Simulation summary

At the LAK on r2SCAN geometries level, MgZnO2 (Pmc2₁) with Ga replacing 3.12% of the Zn atoms, a dopant density of 6.6×10²⁰ cm⁻³ (ordered alloy, periodic dopants in charge state q = 0, undoped lattice parameters from r2SCAN, w/o SOC) (remark: the same calculation in HSE06 missed its lab check) shows a Burstein–Moss shift ΔEBM (undoped host, rigid bands, same electron concentration) of 0.746 eV, an optical effective mass for the same electron doping modeled by a rigid Fermi-level shift in the undoped host of 0.441 m0 and an unscreened plasma frequency ħω_p (rigid-band model of the undoped host, same electron density) of 1.44 eV.
At the r2SCAN molecular dynamics level, the recoil ejection of H from the surface of H/Si0.5Ge0.5(100)-(2×1) at a coverage of 1 H per dimer atom (H atom 0.08 Å below the topmost atom, with 1 H-Si bond to the surface, recoil along the outward surface normal, 1.22 nm² cell, 0 K) (remark: not checked against measurements; from the kinematics of one elastic head-on hit from behind, so not a sputtering threshold) shows an E_min for He ions to deliver the threshold recoil of 5.62 eV, an E_min for Ne ions to deliver the threshold recoil of 19.9 eV, an E_min for Ar ions to deliver the threshold recoil of 37.6 eV, an E_min for Kr ions to deliver the threshold recoil of 76.9 eV, an E_min for Xe ions to deliver the threshold recoil of 119 eV and a threshold incident electron energy Eth for knock-on ejection of 1.66 keV.
At the r2SCAN+rVV10 level, the reaction O-H* + La(iPrCp)3 → O-La(iPrCp)2* + iPrCpH (first ligand exchange) on α-cristobalite SiO2(101) slab with 4.9 single Si–OH groups per square nanometer of surface (lateral cell size 1.63 nm²) (remark: this method missed its lab check on barriers; crowded by its periodic images) shows an E(TS) − E(adsorbed reactants) of 0.67 eV, a transition-state energy relative to the separated reactants of -1.09 eV and a reverse barrier from the adsorbed products of 0.53 eV.
According to ωB97X-D3(BJ), the transition state of the gas-phase protolysis InCp + CH3SH → In(CH3S) + CpH (reaction path with 2S+1 = 1) has a magnitude of ν_imag of 1039 cm-1 and a Hirshfeld charge of the first reactant fragment of 0.00 e.
According to rev-vdW-DF2, cyclo[CH2CH2CHCHCH]/η2-CuAl(001), Al/Cu termination, axes b < c < a (remark: this method missed its lab check) has a ΔE_form (ref. CH4(g) and H2(g)) of 3.99 eV.
At the r2SCAN+rVV10 level, single H2 on free-standing 1L 1H-MoS2 (one molecule) with one Mo and all six of its S neighbours missing (at the transition state for permeation) (remark: the gas bonds to the opening on its way, and may stay there; the molecule splits and forms again on the way; the molecule can also react with the sheet) shows a d(COM–sheet mid-plane) of 1.96 angstrom, a lateral distance of the center of mass from the defect center of 1.49 angstrom, a θ_tilt of the molecular axis from the sheet normal of 49 °, a net Bader charge on the molecule of -0.02 e, a shortest H(molecule)–Mo(sheet) distance of 2.52 angstrom and a H–H bond length of the molecule of 0.759 angstrom.
According to DFT-HSE06, the arsenic vacancy near the interface between HfO2 and In-terminated InAs(001) (5.0 Å into the InAs from interface 1, the upper cation-terminated (001) face of InAs against HfO2, at a site bonded to 4 In, Fermi level at the VBM of InAs, against grey As) (remark: one site in one model; the defect moves or rebonds away from this site; not converged with the cell's size; not checked against measurements) has a formation energy (q = -3) of 5.53 eV.
At the DFT-HSE06 level, a B substitutional on Al neighboring a Sc substitutional on Al in AlN (charge -1, spin 1/2, about C1 symmetry, nucleus: Al with 4 N at 1.88 to 1.90 Å, 5.31 Å from the atom with the most spin) shows a site spin magnetisation (Voronoi-cell integration) of 0.014 electrons, a site-projected net spin of s character (PAW sphere) of 0.006 electrons, a l = 1 component of the spin population in the atom's PAW sphere of 0.005 electrons and a d-orbital spin population in the atom's PAW sphere of 0.001 electrons.
At the r2SCAN with half a core hole level, an O atom (neighbours Ga at 1.84 Å (which has 4 O), Ga at 1.88 Å (5 O), Ga at 1.89 Å (4 O)) in amorphous Ga2O3 (a-Ga2O3) (pristine structure from quench run 5, 1 eV line broadening, absolute energy scale set by the measured peak of ZnO) (remark: not checked against measurements; a learned potential made the glass) shows a X-ray absorption cross-section σ at O K-edge peak 1 of 3 of 1.09 Mb, a peak absorption cross section at the oxygen K edge (2nd peak out of 3) of 1.52 Mb and a σ_peak (O K-edge XAS, peak 3 of 3) of 0.46 Mb.
According to DD-r2SCAN, a Si antisite on the Hf site neighboring H at an interstitial site in zircon-type HfSiO4 (ground-state structure at each charge state q) (remark: not checked against measurements) has a (-/+) level relative to the valence band maximum of 4.77 eV, a rate of change with pressure of ET − EV for the (+1/-1) level of 44 meV/GPa and a ∂(E_CBM − ε(+1/-1))/∂P of -20 meV/GPa.
According to DFT-r2SCAN, an O vacancy with one H inside, in amorphous InSbO (cation ratio In:Sb = 5:1) (remark: a learned potential made the glass; not checked against measurements) has a spread (1σ) over sites in the reaction energy per H of H2 gas filling the vacancy, with charge 0 empty and +1 filled and the Fermi energy at the CBM of 0.21 eV and a spread (1σ) over sites in the reaction energy per H of H2 gas filling the vacancy, with charge +2 empty and +1 filled and the Fermi energy at the CBM of 0.57 eV.
At the PBEsol on HSE06 geometries level, Mg on Ga's site next to a vacancy of As in zinc-blende GaAs (space group F-43m) (charge +1, spin 1/2, about C3v symmetry, nucleus: Ga with 4 As at 2.47 to 2.49 Å, 3.82 Å from the atom with the most spin, mean of 3 alike) (remark: this charge is never the stable one; not fully relaxed) shows a site spin magnetisation (Voronoi-cell integration) of 0.006 electrons.
At the DFT-r2SCAN level, an O atom (bonded to 1 Ga and 2 Zn; 3.14 Å from the defect) at an O vacancy (charge +2; the missing O was bonded to 1 In, 1 Ga and 1 Zn; nearest metals Ga at 2.4 Å, In at 2.5 Å, Zn at 2.6 Å, Ga at 2.8 Å and Zn at 3.3 Å) in low-density a-InGaZnO4 (ρ = 5.24 g/cm³) (remark: such values missed their lab check; a learned potential made the glass) shows a C_Q (e²qQ/h) of ¹⁷O of 4.96 MHz and an EFG tensor asymmetry of 0.21.
At the ωB97X-D3(BJ) level, the product complex for the gas-phase ligand-exchange reaction SiBr2(CH3)2 + Al(CH3)3 → SiBr(CH3)3 + Al(CH3)2Br (calculated as a singlet) shows a d(Al–Br) for the bond formed by the reaction of 2.31 angstrom and a Mayer bond order of the Al–Br bond formed in the reaction of 0.97.
According to r2SCAN+rVV10, a surface Ti atom (bonded to 4 O and F, and to I of the adsorbate; 1.7 Å below the adsorbate-free surface's top heavy atom) beside reacted SiH2I2 (split into FH2ISi (with F from the slab, with no bond to the surface) and I (on Ti)) on fluorine-terminated anatase TiO2(101) with 5.2 terminal and 5.2 bridging F atoms per square nanometre (surface concentration Γ = 0.86 nm⁻²) (remark: other products may be lower) has a min. Ti-O bond distance of 1.93 angstrom, a max. Ti-O bond distance of 2.08 angstrom, an interatomic distance between bonded Ti and F atoms of 2.00 angstrom and a d(Ti–I_ads) of 2.58 angstrom.
According to r2SCAN on HSE06 geometries, a B substitutional on Si neighboring a Cl substitutional on C in 4H-SiC (4H polytype, charge +1, spin 1/2, on the hexagonal site of C and the quasi-cubic site of Si, about C1 symmetry, nucleus: C with 4 Si at 1.88 to 1.90 Å, 4.4 Å from the atom with the most spin) (remark: in a test radical the isotropic part was over 25% off the all-electron value) has an A_iso(¹³C) of 24.2 MHz and a dipolar part of the ¹³C hyperfine interaction, (A∥ − A_iso)/2 of 1.49 MHz.